We ran r2SCAN+rVV10 on GaNiTa (space group P-62m, no. 189) and found that its heat of formation is -0.4 eV/atom. When CaSrBa2P2O (space group Immm, no. 71) is calculated with DFT (PBEsol), the heat of formation is -1.7 eV/atom. We ran hybrid DFT (HSE06) on CeNiAlSi3 (space group Cmcm) and found that its heat of formation is -0.5 eV/atom. We ran DFT (r2SCAN) on RhRuSrP2 (space group I-4m2, no. 119) and found that its heat of formation is -1.1 eV/atom. When CoMn3Si (space group P2_13, no. 198) is calculated with hybrid DFT (HSE06) (remark: doubtful: it includes the strain energy of another functional's geometry), the heat of formation is 0.3 eV/atom. When LaYSbBi (space group R3m, no. 160) is calculated with hybrid DFT (HSE06), the heat of formation is -1.3 eV/atom. We ran hybrid DFT (HSE06) on CuAg8 (space group P-1, no. 2) (remark: doubtful: it includes the strain energy of another functional's geometry) and found that its heat of formation is 0.0 eV/atom. We ran r2SCAN+D3(BJ)-ATM on VCu2 (space group I4/mmm) and found that its heat of formation is 0.1 eV/atom. We ran MACE-MPA-0 (machine-learned potential) on chromium tetraphosphide (CrP4) (space group C2/c, no. 15) and found that its heat of formation is -0.3 eV/atom. We ran DFT (r2SCAN) on Hf4C3N (space group P4/mmm) and found that its heat of formation is -1.4 eV/atom. When GaZn2La3 (space group Cmmm, no. 65) is calculated with hybrid DFT (HSE06) (remark: doubtful: it includes the strain energy of another functional's geometry), the heat of formation is -0.4 eV/atom. We ran hybrid DFT (HSE06) on MgHf2Pt4Zn (space group R-3m) (remark: doubtful: it includes the strain energy of another functional's geometry) and found that its heat of formation is -1.0 eV/atom. When AgRuSrP (space group P4/nmm, no. 129) is calculated with DFT (PBEsol), the heat of formation is -0.6 eV/atom. When AgSb3 (space group R-3m, no. 166) is calculated with PET-OMAD-S (machine-learned potential), the heat of formation is 0.1 eV/atom. When Mg5Sc4 (space group I4/mmm) is calculated with hybrid DFT (HSE06) (remark: doubtful: it includes the strain energy of another functional's geometry), the heat of formation is 0.0 eV/atom. When PtMnS4 (space group P2/m, no. 10) is calculated with r2SCAN+rVV10, the heat of formation is -0.7 eV/atom. When Hg5CdO6 (space group P-1, no. 2) is calculated with r2SCAN+D4 (remark: doubtful: it includes the strain energy of another functional's geometry), the heat of formation is -0.5 eV/atom. We ran r2SCAN-L on Fe3CoMn2 (space group P-3m1, no. 164) (remark: doubtful: it includes the strain energy of another functional's geometry) and found that its heat of formation is 0.1 eV/atom. We ran PET-OMat-S (machine-learned potential) on In2Ni12MoV (space group I4/mmm, no. 139) and found that its heat of formation is -0.1 eV/atom. When La2Mn2CGe2 (space group C2/m) is calculated with DFT (PBEsol), the heat of formation is -0.5 eV/atom. We ran r2SCAN+D4+SOC on Al7Ga5 (space group C2/m, no. 12) (remark: doubtful: it includes the strain energy of another functional's geometry) and found that its heat of formation is 0.1 eV/atom. When In3Se2 (space group R-3m, no. 166) is calculated with DFT (r2SCAN), the heat of formation is -0.5 eV/atom. When Ga8Cu3Ge4 (space group C2, no. 5) is calculated with r2SCAN+rVV10, the heat of formation is 0.1 eV/atom. We ran DFT (r2SCAN) on CoMg3F8 (space group C2/m, no. 12) and found that its heat of formation is -3.5 eV/atom. We ran rSCAN on Co6BSn2 (space group Fm-3m, no. 225) (remark: doubtful: it includes the strain energy of another functional's geometry) and found that its heat of formation is 0.1 eV/atom. When an atomically thin sheet of Zr2PS2 (space group R-3m, no. 166) (1 layer) is calculated with HSE06+D3(BJ) (remark: doubtful: it includes the strain energy of another functional's geometry), the heat of formation is -1.6 eV/atom. We ran TM on dithallium carbonate (Tl2CO3) (space group C2/m, no. 12) (remark: doubtful: it includes the strain energy of another functional's geometry) and found that its heat of formation is -1.2 eV/atom. As measured, it has a formation enthalpy of -700 kJ/mol, or -1.209 eV/atom (298 K). We ran r2SCAN+SOC on Pd2IrMg6 (space group P-3m1, no. 164) and found that its heat of formation is -0.4 eV/atom. When W6SeS3 (space group Amm2, no. 38) is calculated with rVV10, the heat of formation is 0.0 eV/atom. When cesium hexabromotungstate(IV) (Cs2WBr6) (space group Fm-3m, no. 225) is calculated with DFT (r2SCAN), the heat of formation is -1.4 eV/atom. As measured, it has a formation enthalpy of -1132 kJ/mol (single crystal, 298 K). When trilithium niobate (Li3NbO4) (space group I-43m, no. 217) is calculated with DFT-LDA (remark: doubtful: it includes the strain energy of another functional's geometry), the heat of formation is -2.7 eV/atom. We ran DFT-LDA on Ru4Ca4BC3 (space group I4mm, no. 107) (remark: doubtful: it includes the strain energy of another functional's geometry) and found that its heat of formation is -0.1 eV/atom.